{"formula": "Ge11Si", "sg": "P1", "case": "neutral Ge vacancy (site 3 of 11), 24-atom cell, Si-rich", "xc": "DFT-PBE", "defect formation energy [eV]": 2.61}
{"formula": "elemental silicon-I", "case": "neutral vacancy, 32-atom cell, chemical potentials of the pure elements", "xc": "modified Tersoff (force field)", "defect formation energy [eV]": 3.54, "experiment": "Si (Fd-3m): vacancy formation energy 3.85 eV (neutral vacancy)"}
{"formula": "ordered Hf₀.₅Ti₀.₅O₂", "sg": "P2₁", "case": "neutral vacant Ti site, 24-atom cell, chemical potentials of the pure elements", "xc": "DFT-PBEsol", "defect formation energy [eV]": 14.84}
{"formula": "Cs₂HgGeCl₆", "sg": "Amm2", "case": "neutral vacant Cl site (next to 1 Ge and 1 Hg), 30-atom cell, chemical potentials of the pure elements", "xc": "DFT-r2SCAN", "remark": "doubtful: it includes the strain energy of another functional's geometry", "defect formation energy [eV]": 1.92}
{"formula": "InAlO₃", "sg": "R3m", "case": "neutral vacant Al site, 35-atom cell, chemical potentials of the pure elements", "xc": "DFT-r2SCAN", "remark": "doubtful: it includes the strain energy of another functional's geometry", "defect formation energy [eV]": 11.43}
{"formula": "sodium orthostannate", "sg": "P1̄", "case": "neutral vacant O site (site 3 of 4), 36-atom cell, chemical potentials of the pure elements", "xc": "DFT-r2SCAN", "remark": "doubtful: it includes the strain energy of another functional's geometry", "defect formation energy [eV]": 3.41}
{"formula": "InGaAl₄As₆", "sg": "P2", "case": "neutral vacant As site (next to 2 Al, 1 Ga and 1 In), 24-atom cell, chemical potentials of the pure elements", "xc": "PET-OMat-S (machine-learned potential)", "defect formation energy [eV]": 2.81}
{"formula": "ordered Sn₀.₁₂₅Si₀.₃₇₅Ge₀.₅", "sg": "Amm2", "case": "neutral interstitial Sn, 32-atom cell, chemical potentials of the pure elements", "xc": "optB88-vdW", "remark": "doubtful: it includes the strain energy of another functional's geometry", "defect formation energy [eV]": 3.45}
{"formula": "In₃As₂Sb", "sg": "P3m1", "case": "neutral As-on-Sb antisite defect, 24-atom cell, chemical potentials of the pure elements", "xc": "DFT-PBEsol", "remark": "doubtful", "defect formation energy [eV]": -0.32}
{"formula": "ordered Ge₀.₃₇₅Si₀.₆₂₅", "sg": "Pm", "case": "neutral interstitial Si, Ge-rich case, periodic cell with 32 atoms", "xc": "DFT-PBEsol", "defect formation energy [eV]": 3.19}
{"formula": "CdSn₂Te₃", "sg": "P3̄m1", "case": "neutral interstitial Cd, 24-atom cell, chemical potentials of the pure elements", "xc": "DFT-r2SCAN", "remark": "doubtful", "defect formation energy [eV]": 1.37}
{"formula": "La₂AgCuSb₄", "sg": "P4̄m2", "case": "neutral vacant Cu site, 32-atom cell, chemical potentials of the pure elements", "xc": "DFT-PBE", "defect formation energy [eV]": 0.55}
{"formula": "TiNbCo₄", "sg": "F4̄3m", "case": "neutral vacant Co site, 24-atom cell, chemical potentials of the pure elements", "xc": "DFT-PBEsol", "defect formation energy [eV]": 2.20}
{"formula": "Co3NiSi8", "sg": "Pm-3m", "case": "neutral Si-on-Co antisite, 24-atom cell, from the pure elements", "xc": "SevenNet-l3i5 (machine-learned potential)", "defect formation energy [eV]": 2.75}
{"formula": "Zr₂Sn₂S₅Se₃", "sg": "Cm", "case": "neutral Se-on-Sn antisite defect (next to 5 S and 1 Se), 24-atom cell, chemical potentials of the pure elements", "xc": "SevenNet-0+D3(BJ) (machine-learned potential)", "defect formation energy [eV]": 2.12}
{"formula": "dirhodium phosphide", "sg": "Fm3̄m", "case": "neutral vacant Rh site, Rh-rich case, periodic cell with 24 atoms", "xc": "PET-MAD-S 1.6 (machine-learned potential)", "defect formation energy [eV]": 1.85}